AlIrTe₄ [P2/m]; r²SCAN+D4; total magnetic moment per atom: 0.00 μB per atom
Ir₃O₈ [R3̄]; r²SCAN; total magnetic moment per atom: 0.00 μB per atom
Nb₃₅ReN₁₈ [Cm]; r²SCAN; total magnetic moment per atom: 0.00 μB per atom
Ti6N [P-31m]; r²SCAN; total magnetic moment per atom: 0.00 μB per atom
Ru₃BeGaSi [P3m1]; r²SCAN; total magnetic moment per atom: 0.00 μB per atom
CsScTeSe [P3̄m1]; r²SCANh; total magnetic moment per atom: 0.00 μB per atom
MgZn₂As₂ [P3̄m1]; r²SCAN+rVV10; total magnetic moment per atom: 0.00 μB per atom
Rb₅C₆ [C222₁]; r²SCAN+rVV10; total magnetic moment per atom: 0.00 μB per atom
HfZr2GeO8 [I-42m]; HSE06; total magnetic moment per atom: 0.00 μB per atom
Mn₅Co₂N [Cmmm]; r²SCAN; total magnetic moment per atom: 0.00 μB per atom
Mn₂Pd₃Pb [Pmmm]; r²SCAN; total magnetic moment per atom: 0.00 μB per atom
Mo₂Al₃B₂ [Cmmm]; r²SCAN; total magnetic moment per atom: 0.00 μB per atom